First-principles data

a (110)-oriented TiRu5Si4 surface (P4/mmm) (4.2 Å thick film) was studied in r²SCAN+SOC (remark: doubtful: it includes the strain energy of another functional's geometry), where its surface energy per unit area equals 2.06 J/m².
Within hybrid DFT (HSE06), a (11-20)-oriented Na4CdAs2 surface (R-3m) (12.8 Å thick film) is found to have a surface energy per unit area of 0.36 J/m².
The (010) surface of Cd4HgTe5 (Cm) (6.9 Å film) was studied in hybrid DFT (HSE06), where its surface energy per unit area equals 0.23 J/m².
a (10-10)-oriented LuCuAl surface (P-62m) (18.1 Å thick film) was studied in DFT-PBEsol, where its surface energy per unit area equals 1.76 J/m².
Within MEAM (force field), a (010)-oriented Ni3Cu surface (C2/m) (4.9 Å thick film) is found to have a surface energy per unit area of 1.82 J/m².
a (110)-oriented AuZnGe surface (F-43m) (10.7 Å thick film) was studied in DFT-PBEsol, where its surface energy per unit area equals 0.85 J/m².
Within DFT (r2SCAN), a (0001)-oriented Mg4Zn3 surface (P6_3/m) (11.5 Å thick film) is found to have a surface energy per unit area of 0.71 J/m².
Within r²SCAN+SOC, a (11-20)-oriented BaLaPd2P2 surface (P-3m1) (10.5 Å thick film) (remark: doubtful: it includes the strain energy of another functional's geometry) is found to have a surface energy per unit area of 1.14 J/m².
The (100) surface of Cd2SeTe (Pmn21) (6.7 Å film) was studied in DFT-PBEsol, where its surface energy per unit area equals 0.32 J/m².
Within HSE03, the (100) surface of TiAl3N4 (I4/mmm) (10.3 Å film) (remark: doubtful: it includes the strain energy of another functional's geometry) is found to have a surface energy per unit area of 1.45 J/m².
a (010)-oriented Ga2V2O7 surface (C2/m) (4.3 Å thick film) was studied in DFT-PBEsol, where its surface energy per unit area equals 1.04 J/m².
Within DFT (r2SCAN), a (010)-oriented Ga3P2As surface (Cc) (11.7 Å thick film) is found to have a surface energy per unit area of 0.82 J/m².
Within optB86b-vdW, a (101)-oriented Nb2Cu surface (I4/mcm) (13.3 Å thick film) (remark: doubtful: it includes the strain energy of another functional's geometry) is found to have a surface energy per unit area of 2.54 J/m².
Within DFT (r2SCAN), a (010)-oriented YNbO4 surface (P2/c) (5.4 Å thick film) (remark: doubtful: it includes the strain energy of another functional's geometry) is found to have a surface energy per unit area of 1.47 J/m².
a (0001)-oriented BaPb3 surface (R-3m) (22.9 Å thick film) was studied in optB88-vdW (remark: doubtful: it includes the strain energy of another functional's geometry), where its surface energy per unit area equals 0.47 J/m².
Within MACE-MPA-0 (machine-learned potential), the (100) surface of NbVB (I4/mmm) (9.9 Å film) is found to have a surface energy per unit area of 2.77 J/m².